Calculated properties

## MoSi2 in I4/mmm, tetragonal, dissolved Pt, rich limits set by the pure elements or spontaneous vacancies, ignoring other compounds
r²SCAN results
remark: this method missed its lab check; may not be converged with the cell's size; this route is in doubt
Mo-rich equilibrium activation enthalpy of diffusion via V_Mo, with its most stable site as the zero of energy: 10.48 eV
Q (V_Si mechanism, equilibrium, Mo-rich, from the most stable site): 2.34 eV
Q (V_Mo mechanism, equilibrium, Si-rich, from the most stable site): 8.52 eV
Si-rich equilibrium activation enthalpy of diffusion via V_Si, with its most stable site as the zero of energy: 4.62 eV

## MoC in P-6m2, dissolved Al, rich limits set by the pure elements or spontaneous vacancies, ignoring other compounds
RPBE on r²SCAN geometries results
remark: the same calculation in r2SCAN missed its lab check
Mo-rich equilibrium activation enthalpy of diffusion via V_Mo, with its most stable site as the zero of energy: 7.69 eV
Q (V_Mo mechanism, equilibrium, C-rich, from the most stable site): 7.32 eV

## CMo2 in Pbcn, orthorhombic, dissolved Al, rich limits set by the pure elements or spontaneous vacancies, ignoring other compounds
PBEsol on r²SCAN geometries results
remark: the same calculation in r2SCAN missed its lab check
Mo-rich equilibrium activation enthalpy of diffusion via V_Mo, with its most stable site as the zero of energy: 5.57 eV
Q (V_Mo mechanism, equilibrium, C-rich, from the most stable site): 5.27 eV

## Mo2N in I41/amd, tetragonal, dissolved Si, rich limits set by the pure elements or spontaneous vacancies, ignoring other compounds
PBEsol on r²SCAN geometries results
remark: the same calculation in r2SCAN missed its lab check; the host's order may not be its lowest; the perfect host can distort, which makes this less sure; may not be converged with the cell's size; this route is in doubt
Mo-rich equilibrium activation enthalpy of diffusion via V_Mo, with its most stable site as the zero of energy: 2.75 eV
Q (V_Mo mechanism, equilibrium, N-rich, from the most stable site): 2.45 eV